Relaxed structures from a DFT study of the reaction C(CH3)3* → H* + CH2C(CH3)2(g) (β-hydride elimination; the group's β H atom goes to a surface Ga atom that is two bonds from its site) at the two atoms of one dimer (Ga-C(CH3)3 and bare As) on otherwise clean GaAs(001)-c(4×4)α

They can include metastable forms and reference structures, such as a clean host or a free molecule. Learned potentials proposed many of the starting structures, and made any amorphous part.

A slab (As35C4Ga27H21), relaxed in r2SCAN+rVV10 with the first 28 atoms held:
87
Lattice="11.2954 0 0 0 11.2954 0 0 0 27.5" pbc="T T F"
H 0.589 0.589 6
H 6.237 0.589 6
H 2.235 2.235 6
H 7.882 2.235 6
H 5.058 5.058 6
H 10.706 5.058 6
H 0.589 6.237 6
H 6.237 6.237 6
H 2.235 7.882 6
H 7.882 7.882 6
H 5.058 10.706 6
H 10.706 10.706 6
As 1.412 1.412 6.994
As 7.06 1.412 6.994
As 4.236 4.236 6.994
As 9.883 4.236 6.994
As 1.412 7.06 6.994
As 7.06 7.06 6.994
As 4.236 9.883 6.994
As 9.883 9.883 6.994
Ga 2.824 0 8.406
Ga 8.472 0 8.406
Ga 0 2.824 8.406
Ga 5.648 2.824 8.406
Ga 2.824 5.648 8.406
Ga 8.472 5.648 8.406
Ga 0 8.472 8.406
Ga 5.648 8.472 8.406
As 9.877 1.433 9.806
As 4.233 1.46 9.82
As 1.461 4.233 9.82
As 7.087 4.22 9.817
As 4.22 7.087 9.817
As 9.887 7.102 9.815
As 1.432 9.877 9.806
As 7.102 9.887 9.815
Ga 0.017 0.017 11.22
Ga 5.695 0.049 11.213
Ga 5.596 5.596 11.199
Ga 0.049 5.695 11.213
Ga 8.587 8.588 11.249
Ga 2.902 2.902 11.279
Ga 8.536 2.865 11.256
Ga 2.864 8.536 11.255
As 7.083 7.083 12.442
As 1.45 1.451 12.579
As 9.997 4.244 12.624
As 4.244 9.996 12.624
As 7.118 1.454 12.659
As 1.454 7.118 12.659
As 9.956 9.957 12.745
As 4.257 4.257 12.777
Ga 8.419 5.639 13.833
Ga 5.638 8.418 13.834
Ga 2.81 0.113 14.098
Ga 0.114 2.811 14.1
Ga 8.631 0.214 14.157
Ga 5.67 2.748 14.165
Ga 2.748 5.669 14.165
Ga 0.213 8.63 14.157
As 9.815 7.084 15.254
As 7.084 9.815 15.253
As 7.083 4.37 15.441
As 4.369 7.082 15.442
As 4.223 1.422 15.636
As 1.424 4.223 15.639
As 10.15 1.368 15.688
As 1.367 10.15 15.687
Ga 9.235 3.538 16.095
Ga 3.537 9.233 16.095
As 10.834 5.361 16.74
As 8.163 8.163 16.747
As 5.361 10.833 16.738
Ga 6.351 6.35 16.764
H 5.153 3.879 18.116
H 3.898 5.121 18.109
C 4.807 4.787 18.619
C 5.879 5.87 18.65
H 7.531 4.462 18.858
H 4.455 7.511 18.859
C 7.136 5.358 19.346
C 5.356 7.122 19.346
H 7.93 6.11 19.369
H 6.101 7.923 19.371
H 4.524 4.507 19.643
H 6.91 5.087 20.385
H 5.086 6.893 20.386

A slab (As35Ga27H13, net moment 1 μB), relaxed in r2SCAN+rVV10 with the first 28 atoms held:
75
Lattice="11.2954 0 0 0 11.2954 0 0 0 27.5" pbc="T T F"
H 0.589 0.589 6
H 6.237 0.589 6
H 2.235 2.235 6
H 7.882 2.235 6
H 5.058 5.058 6
H 10.706 5.058 6
H 0.589 6.237 6
H 6.237 6.237 6
H 2.235 7.882 6
H 7.882 7.882 6
H 5.058 10.706 6
H 10.706 10.706 6
As 1.412 1.412 6.994
As 7.06 1.412 6.994
As 4.236 4.236 6.994
As 9.883 4.236 6.994
As 1.412 7.06 6.994
As 7.06 7.06 6.994
As 4.236 9.883 6.994
As 9.883 9.883 6.994
Ga 2.824 0 8.406
Ga 8.472 0 8.406
Ga 0 2.824 8.406
Ga 5.648 2.824 8.406
Ga 2.824 5.648 8.406
Ga 8.472 5.648 8.406
Ga 0 8.472 8.406
Ga 5.648 8.472 8.406
As 9.876 1.435 9.813
As 4.235 1.465 9.822
As 1.463 4.234 9.82
As 7.093 4.211 9.82
As 4.21 7.089 9.814
As 9.884 7.103 9.823
As 1.432 9.876 9.809
As 7.111 9.879 9.817
Ga 0.035 0.033 11.22
Ga 5.71 0.054 11.196
Ga 5.621 5.623 11.192
Ga 0.049 5.69 11.206
Ga 2.866 8.543 11.247
Ga 2.912 2.917 11.279
Ga 8.547 2.872 11.257
Ga 8.584 8.581 11.265
As 7.073 7.097 12.49
As 1.48 1.458 12.588
As 10.017 4.224 12.628
As 4.248 9.999 12.589
As 7.128 1.453 12.665
As 1.467 7.108 12.659
As 9.953 9.981 12.747
As 4.278 4.285 12.778
Ga 8.462 5.63 13.825
Ga 5.62 8.495 13.861
Ga 2.898 0.141 14.075
Ga 5.637 2.722 14.143
Ga 0.173 2.833 14.11
Ga 0.162 8.604 14.119
Ga 8.643 0.23 14.181
Ga 2.763 5.669 14.18
As 9.829 7.068 15.282
As 7.065 9.869 15.287
As 7.153 4.267 15.47
As 4.265 7.235 15.477
As 1.625 9.961 15.522
As 4.221 1.444 15.663
As 10.217 1.351 15.686
As 1.471 4.224 15.675
Ga 9.375 3.544 16.153
Ga 6.437 6.468 16.153
As 10.904 5.401 16.803
As 8.149 8.166 16.775
As 5.444 10.95 16.834
Ga 3.59 9.215 16.86
H 3.254 8.774 18.31
